When SrRh<sub>2</sub>As<sub>2</sub> in No. 139 is calculated with r2SCAN, the electron-phonon resistivity at 300 K is 51 μΩ-cm. We ran r2SCAN on SrZn<sub>11</sub> in No. 141 and found that its electron-phonon resistivity at 300 K is 16 μΩ-cm. When Ni<sub>2</sub>Ga<sub>3</sub> in No. 164 is calculated with r2SCAN, the electron-phonon resistivity at 300 K is 7 μΩ-cm. When Fe<sub>3</sub>Ni<sub>20</sub>B<sub>6</sub> in No. 225 is calculated with PBEsol, the electron-phonon resistivity at 300 K is 21 μΩ-cm. When Pt3Si in C2/m is calculated with PBEsol + SOC, the electron-phonon resistivity at 300 K is 37 μΩ-cm. We ran PBEsol + SOC on Ag<sub>3</sub>Sn in No. 139 and found that its electron-phonon resistivity at 300 K is 10 μΩ-cm. In the lab, Ag3Sn (Cu3Ti type (oP8), Pmmn) shows a resistivity of 12.5 μΩ cm. We ran PBEsol + SOC on Heusler Rh2CuSn in Fm-3m and found that its electron-phonon resistivity at 300 K is 5 μΩ-cm. When LaOsGe3 in I4mm is calculated with r2SCAN, the electron-phonon resistivity at 300 K is 33 μΩ-cm. When Zr<sub>5</sub>CSb<sub>3</sub> in No. 193 is calculated with r2SCAN, the electron-phonon resistivity at 300 K is 160 μΩ-cm. We ran r2SCAN on Pd<sub>7</sub>Ga<sub>3</sub> in No. 12 and found that its electron-phonon resistivity at 300 K is 20 μΩ-cm. We ran PBEsol on half-Heusler MnIrSb in No. 216 and found that its electron-phonon resistivity at 300 K is 48 μΩ-cm. We ran PBEsol on TiMnCo<sub>2</sub> in No. 123 and found that its electron-phonon resistivity at 300 K is 15 μΩ-cm.